Calculated properties

Q: What does r²SCAN on HSE06 geometries give for Li_{Ga}-Li_{i} in wurtzite GaN [P6_3mc, #186] (charge +1, spin 1, about Cs symmetry, nucleus: N with 4 Ga at 1.93 to 1.95 Å, 2.98 Å from the atom with the most spin, mean of 2 alike) (remark: in a test radical the isotropic part was over 25% off the all-electron value)?
A: The ¹⁴N isotropic hyperfine coupling constant is 2.34 MHz and the dipolar hyperfine coupling T of ¹⁴N (A∥ = A_iso + 2T) is 1.68 MHz.

Task: estimate the PBEsol on HSE06 geometries result for Ge_{Al}-V_{N} in wurtzite AlN [P6_3mc, #186] (charge +1, spin 1/2, about Cs symmetry, nucleus: N with 3 Al at 1.90 to 1.92 Å and 1 Ge at 1.93 Å, 1.93 Å from the atom with the most spin, mean of 2 alike).
Answer: ¹⁴N isotropic hyperfine coupling constant 14.1 MHz, dipolar hyperfine coupling T of ¹⁴N (A∥ = A_iso + 2T) 2.51 MHz, quadrupolar coupling constant CQ for nitrogen-14 1.71 MHz and Voronoi atomic spin population ρ 0.050 electrons

Task: estimate the HSE06 hybrid DFT result for Mg_{B}-V_{N} in h-BN [P6_3/mmc, #194] (at the measured lattice, charge +1, spin 1/2, about Cs symmetry, nucleus: N with 3 B at 1.44 to 1.45 Å, 2.45 Å from the atom with the most spin, mean of 2 alike).
Answer: ¹⁴N isotropic hyperfine coupling constant 5.15 MHz, dipolar hyperfine coupling T of ¹⁴N (A∥ = A_iso + 2T) 1.67 MHz, quadrupolar coupling constant CQ for nitrogen-14 0.28 MHz, electric field gradient asymmetry parameter 0.43, Voronoi atomic spin population ρ 0.026 electrons and PAW-sphere s spin population of the atom 0.002 electrons

Q: What does r²SCAN on HSE06 geometries give for N_{O}-N_{O} in orthorhombic Si2N2O [Cmc2_1, #36] (charge -1, spin 1/2, about Cs symmetry, nucleus: N with 2 Si at 1.62 Å, part of the defect, 4.02 Å from the atom with the most spin) (remark: this charge is never the stable one; in a test radical the isotropic part was over 25% off the all-electron value)?
A: The ¹⁴N isotropic hyperfine coupling constant is 4.19 MHz and the dipolar hyperfine coupling T of ¹⁴N (A∥ = A_iso + 2T) is 1.35 MHz.